the study of a defect (r2SCAN, against HSE06's band edges, with one trapped carrier's self-interaction removed) run on rhombohedral ZnBeS2 (space group R3m), substitutional P impurity at the S site finished: defect formation energy E_f (EF at midgap, most favorable chemical potentials) = 0.69 eV, defect formation energy E_f (most stable site, EF at mid-gap, growth conditions favoring the defect) = 0.43 eV
the study of a defect (r2SCAN, against HSE06's band edges) run on Bi3ScO6 (space group R-3), interstitial Mg finished: defect formation energy E_f (EF at midgap, most favorable chemical potentials) = 1.69 eV, formation energy of the interstitial with the Fermi level at midgap, referenced to the pure element = -2.12 eV
the study of a defect (r2SCAN+rVV10, against HSE06's band edges) run on tetragonal Ag2HgSiTe4 (space group I-42m), substitutional Ru impurity at the Ag site finished: defect formation energy E_f (EF at midgap, most favorable chemical potentials) = 2.80 eV
the study of a defect (r2SCAN+rVV10, against HSE06's band edges) run on alpha-arsenic triselenide, substitutional C impurity at the Se site finished: defect formation energy E_f (EF at midgap, most favorable chemical potentials) = 2.81 eV